Within GGA-PBE, a substitutional Sb impurity at the Ge site (SbGe) (site 2 of 2) in GeSi<sub>5</sub> (P3m1) (substitution level 1/6) is found to have a substitution energy of 1.14 eV. A substitutional C impurity at the N site (CN) in wurtzite boron nitride (substitution level 1/18) was studied in GGA-PBEsol, where its substitution energy equals 4.66 eV. Within MACE-MPA-0 (machine-learned potential), a substitutional Ga impurity at the Zn site (GaZn) (site 3 of 3) in MgHg<sub>2</sub>Zn<sub>3</sub>S<sub>6</sub> (Cm) (substitution level 1/6) is found to have a substitution energy of 0.32 eV. Within PET-OMAD-S (machine-learned potential), a substitutional Cl impurity at the Se site (ClSe) in ZnGeCSe (R3m) (substitution level 1/7) is found to have a substitution energy of -0.71 eV. Sn substituting for Ga in Al2Ga2SiO8 (C2/m) (1 in 4) was studied in r²SCAN (remark: doubtful: it includes the strain energy of another functional's geometry), where its substitution energy equals 3.85 eV. Within r2SCAN+rVV10, a substitutional Si impurity at the In site (SiIn) (site 1 of 2) in In<sub>2</sub>Ga<sub>3</sub>As<sub>5</sub> (Cm) (substitution level 1/6) (remark: doubtful) is found to have a substitution energy of 0.98 eV. Within MACE-MPA-0 (machine-learned potential), a substitutional Mn impurity at the Ti site (MnTi) in D019 Ti<sub>3</sub>Ga (substitution level 1/18) is found to have a substitution energy of 0.19 eV. Si substituting for Sb in Ge2SbGaTe4Se (P3m1) (1 in 4) was studied in rVV10 (remark: doubtful), where its substitution energy equals 0.71 eV. Within LDA, a substitutional Br impurity at the Te site (BrTe) (next to 1 Cd and 3 Hg) in Cd<sub>2</sub>HgSTe<sub>2</sub> (P3m1) (substitution level 1/8) (remark: doubtful: it includes the strain energy of another functional's geometry) is found to have a substitution energy of -0.20 eV. A substitutional Bi impurity at the Se site (BiSe) (site 2 of 2) in Al<sub>4</sub>TeSe<sub>2</sub>S (P3m1) (substitution level 1/8) was studied in SCAN (remark: doubtful: it includes the strain energy of another functional's geometry), where its substitution energy equals 3.19 eV. Within GGA-PBEsol, a substitutional Te impurity at the Sb site (TeSb) (site 4 of 6) in InGaAlSb<sub>3</sub> (Pmm2) (substitution level 1/12) is found to have a substitution energy of 0.31 eV. Within r²SCAN, a substitutional vanadium impurity at the Nb site in NbSi<sub>3</sub>C<sub>4</sub> (P3m1) (substitution level 1/4) is found to have a substitution energy of -0.57 eV.